Q: What does r2SCAN give for Co2FeGe (space group P4/mmm, tetragonal)?
A: The interband ε_2 averaged over 800–2500 nm is 24.

Task: estimate the r2SCAN result for copper(I) hexafluoroarsenate (CuAsF6) (space group Fm-3m, cubic).
Answer: E_f -2.0 eV atom⁻¹